Crystal & Symmetry & System & Theory & Remark & Surface formation energy [J m-2] \\
\hline
WFeIr$_2$ (001) & Cmcm & - & DFT (r2SCAN) & - & 2.64 \\
InGaTe2 & P2/m & (001) surface & r2SCAN+rVV10 & - & 0.12 \\
Co2SiP & C2/m & (31-1) surface, no spin & DFT (r2SCAN) & - & 1.69 \\
SbSeBr & Pnma & (201) surface & r2SCAN+D4 & - & 0.19 \\
ordered Ni$_2$Sn$_{0.5}$Ge$_{0.5}$ (103) & Pmn2$_1$ & nonmagnetic calculation & DFT (r2SCAN) & - & 1.33 \\
Ti3Os5Ge2 & I4/m & (130) surface & DFT (r2SCAN) & may be polar & 2.75 \\
Li$_2$PtSn (331) & F$\bar{4}$3m & - & DFT (r2SCAN) & - & 0.89 \\
PbSnP$_4$N$_8$ (012) & Pc & - & r2SCAN+rVV10 & perhaps lowered by a distortion & 1.41 \\
orthorhombic WO2 & Pnma & (011) surface & DFT (r2SCAN) & - & 1.75 \\
ordered Ba$_{0.5}$Sr$_{0.5}$I$_2$ (100) & P2$_1$2$_1$2$_1$ & - & r2SCAN+rVV10 & - & 0.28 \\
aluminum antimonide (100) & P4$_2$/mnm & - & DFT (r2SCAN) & - & 0.45 \\
Na3LiSn2O6 & C2/m & (021) surface & DFT (r2SCAN) & - & 1.06 \\
TeSe$_2$ (100) & C2 & - & r2SCAN+rVV10 & - & 0.20 \\
CsTl$_3$F$_4$ (010) & Pm & - & r2SCAN+rVV10 & - & 0.22 \\
Sc$_2$SiAs (110) & I4$_1$/amd & - & DFT (r2SCAN) & - & 0.91 \\
CsTe$_2$O$_6$ (02$\bar{2}$1) & R$\bar{3}$m & - & DFT (r2SCAN) & - & 0.71 \\
Ta$_5$B$_6$ (111) & Cmmm & - & DFT (r2SCAN) & - & 3.04 \\
Ca$_4$Hf$_3$Ta$_2$N$_{10}$ (10$\bar{1}$) & C2/m & - & DFT (r2SCAN) & - & 1.04 \\
Ti16Ru15Sb & Fm-3m & (111) surface & DFT (PBEsol) & - & 2.64 \\
ordered MgTe$_{0.5}$Se$_{0.5}$ (01$\bar{1}$5) & R3m & - & DFT (r2SCAN) & may be polar & 0.58 \\
CrW$_2$N$_3$ (010) & Cmcm & - & DFT (r2SCAN) & - & 2.20 \\
Li$_2$Sr$_3$Al$_2$ON$_4$ (101) & P2$_1$/c & - & DFT (r2SCAN) & - & 0.72 \\
TlBa$_2$InO$_5$ (211) & Ima2 & - & DFT (r2SCAN) & - & 0.96 \\
silver tetraiodomercurate (100) & P2/m & - & r2SCAN+rVV10 & - & 0.19 \\
Rb2GeBr4 & Pnma & (010) surface & DFT (r2SCAN) & - & 0.12 \\
LiCu$_5$P$_2$S$_8$ (011) & Pm & - & DFT (r2SCAN) & - & 0.26 \\
CdBeTe$_2$ (101) & P4$_1$2$_1$2 & - & r2SCAN+rVV10 & - & 0.40 \\
Ba$_4$PtCu$_3$ (001) & Amm2 & - & DFT (r2SCAN) & - & 0.23 \\
HfPd3 & P63/mmc & (0001) surface & DFT (r2SCAN) & - & 1.63 \\
TaW$_2$Ga$_2$B$_4$ (010) & Immm & - & DFT (r2SCAN) & - & 1.31 \\
Ti3AgAu2Al3 & Cmcm & (311) surface & DFT (r2SCAN) & - & 1.27 \\
Zr$_3$Pb$_2$C$_2$ (0001) & R$\bar{3}$m & - & r2SCAN+rVV10 & - & 0.47 \\